Formula; System; Functional; Remark; Result
gas-phase reaction CoCp(CO)2 + Si(NH2)4 → Co(NHSi(NH2)3)(CO)2 + CpH; "second reactant: a molecular model of an amino group; surface modeled: silicon nitride"; PBE0-D3(BJ)//ωB97X-D3(BJ); "not checked against measurements; another of the model's groups binds in the highest saddle, which may lie too low"; enthalpy of activation at 298 K (triplet pathway, from separated reactants) 117.7 kJ/mol
gas-phase reaction WCl5 + Si(OCH3)(OSiH3)3 → W(CH3O)Cl4 + SiCl(OSiH3)3; "second reactant: a molecular model of a methoxy group; surface modeled: silica"; r²SCAN-D4//ωB97X-D3(BJ); "not checked against measurements; strong spin-orbit coupling is left out"; ΔH‡(298 K) relative to separated reactants on the doublet surface 22.2 kJ/mol
gas-phase reaction WO2I2 + NH3 → WO2I(NH2) + HI; -; PBE0-D3(BJ); "not checked against measurements; the barrier from the reactants' complex may be much higher"; "enthalpy of activation, ΔH‡, at T = 298 K for a single step, with separated reactants as the zero of enthalpy 58.0 kJ/mol; S(TS) − ΣS(separated reactants) at 298 K and 1 bar, one step -144 J/(mol K)"
gas-phase reaction Si(CH3)3(OCH3) + HOSiH2OSiH2OH → Si(CH3)3(OSiH2OSiH2OH) + CH3OH; "path: proton relay through the neighboring OH; second reactant: a molecular model of a pair of neighbouring silanols; surface modeled: silica"; PW6B95-D3(BJ)//ωB97X-D3(BJ); "not checked against measurements; the direct proton transfer may be lower"; ΔH‡(298 K) relative to separated reactants on the singlet surface 111.5 kJ/mol
the gas-phase oxidative addition CuCl + HI → CuHClI; -; PBE0-D3(BJ)//ωB97X-D3(BJ); the same calculation in ωB97M-V missed its lab check on activation energies; enthalpy of activation at 298 K (triplet pathway, from separated reactants) 196.5 kJ/mol
the gas-phase ligand exchange MoCl4 + SiH2I2 → MoCl3I + SiH2ClI; -; r²SCAN-D4//ωB97X-D3(BJ); not checked against measurements; enthalpy of activation at 298 K (triplet pathway, from separated reactants) 58.5 kJ/mol
homogeneous gas reaction MoO₂Br₂ + CH₃OH → MoO(CH₃O)(OH)Br₂ (addition route); -; PW6B95-D3(BJ)//ωB97X-D3(BJ); not checked against measurements; ΔH‡(298 K) relative to separated reactants on the singlet surface 64.3 kJ/mol
gas-phase reaction SiCl3(CH2CH2CH3) + Si(OCH3)(OSiH3)3 → Si(OSiH3)3(OSiCl2(CH2CH2CH3)) + CH3Cl; "second reactant: a molecular model of a methoxy group; surface modeled: silica"; ωB97M-V//ωB97X-D3(BJ); not checked against measurements; ΔH‡(298 K) relative to separated reactants on the singlet surface 220.3 kJ/mol
gas-phase reaction Si(CH3)3(OC(CF3)(CHC(CF3)(O))) → Si(CH2)(CH3)(OC(CF3)(CHC(CF3)(O))) + CH4; -; CCSD(T)//PBE0-D3(BJ); the same calculation in ωB97M-V missed its lab check on main-group barriers; enthalpy barrier at 298 K for one step 353.3 kJ/mol
the gas-phase ligand exchange MoO2Br2 + Zn(C2H5)2 → MoO2(C2H5)Br + Zn(C2H5)Br; -; r²SCAN-D4//ωB97X-D3(BJ); not checked against measurements; ΔH‡(298 K) relative to separated reactants on the singlet surface -2.4 kJ/mol
gas-phase reaction Al(C2H5)2(acac) → Al(CH3C(O)CHC(CH2)O)(C2H5) + C2H6; acac: acetylacetonate; optB88-vdW//PBE0-D3(BJ); the same calculation in ωB97M-V missed its lab check on main-group barriers; enthalpy barrier at 298 K for one step 206.2 kJ/mol
the gas-phase reaction Mn(MeCp)(CO)3 + H2O → Mn(OH)(CO)3 + MeCpH; -; r²SCAN-D4//PBE0-D3(BJ); "not checked against measurements; the saddle lies below the separated products; the barrier from the reactants' complex may be much higher"; enthalpy of activation, ΔH‡, at T = 298 K for a single step, with separated reactants as the zero of enthalpy 173.3 kJ/mol
gas-phase reaction InH2(OiPr) → InH + iPrOH; -; ωB97M-V//PBE0-D3(BJ); not checked against measurements; "one-step enthalpic barrier at 298 K 187.0 kJ/mol; one-step free-energy barrier, ΔG‡, at T = 298 K and p = 1 bar 186 kJ/mol; one-step free-energy barrier, ΔG‡, at T = 500 K and p = 1 bar 187 kJ/mol; one-step free-energy barrier, ΔG‡, at T = 700 K and p = 1 bar 188 kJ/mol"
NbI₅ + Si₂H₆ → NbHI₄ + SiH₃SiH₂I (gas-phase ligand exchange); -; PBE0-D3(BJ)//ωB97X-D3(BJ); not checked against measurements; ΔH‡(298 K) relative to separated reactants on the singlet surface 39.8 kJ/mol
gas-phase reaction Ti(NMe2)3(OEt) → TiH(NMe2)3 + MeCHO; -; ωB97M-V//PBE0-D3(BJ); not checked against measurements; "one-step enthalpic barrier at 298 K 219.1 kJ/mol; one-step free-energy barrier, ΔG‡, at T = 298 K and p = 1 bar 223 kJ/mol; one-step free-energy barrier, ΔG‡, at T = 500 K and p = 1 bar 224 kJ/mol; one-step free-energy barrier, ΔG‡, at T = 700 K and p = 1 bar 225 kJ/mol"
formation of MoH(OH)(CO)₅ from Mo(CO)₅ and H₂O by gas-phase oxidative addition; -; ωB97M-V//ωB97X-D3(BJ); this method missed its lab check on activation energies; ΔH‡(298 K) relative to separated reactants on the singlet surface 101.7 kJ/mol